* HfZrMnRu [P4mm, no. 99]: DFT-r2SCAN highest-frequency Ru NQR line 5.26 MHz
* KYRuH6 [F-43m, no. 216]: DFT-r2SCAN highest-frequency H NQR line 0.045 MHz
* RaPb3Br8 [Pm-3m]: r2SCAN+rVV10 highest-frequency Br NQR line 33.0 MHz
* Ba2FeInO6 [Fm-3m, no. 225]: r2SCAN+U highest-frequency O NQR line 2.53 MHz
* Cs2PbGeCl6 [Fm-3m, no. 225]: r2SCAN+rVV10 highest-frequency Cl NQR line 10.3 MHz
* Rb2SrPuO6 [Fm-3m, no. 225]: DFT-r2SCAN highest-frequency O NQR line 0.944 MHz
* Fr2RbScCl6 [Fm-3m, no. 225]: r2SCAN+rVV10 highest-frequency Cl NQR line 4.02 MHz
* CaAgAu4In2 [R-3m, no. 166]: DFT-r2SCAN highest-frequency In NQR line 26.8 MHz
* Ba2SrUO6 [Fm-3m, no. 225]: DFT-r2SCAN highest-frequency O NQR line 0.238 MHz
* Tl3(SO4)F [P-43m, no. 215]: DFT-r2SCAN highest-frequency O NQR line 2.48 MHz, V_zz at the F nucleus 0.00 ×10²¹ V/m²
* Fr2TcCl6 [Fm-3m]: r2SCAN+rVV10 highest-frequency Cl NQR line 14.5 MHz
* Li4Be3(AsO4)3Cl [P-43n]: DFT-r2SCAN highest-frequency O NQR line 2.35 MHz, V_zz at the Cl nucleus 0.00 ×10²¹ V/m²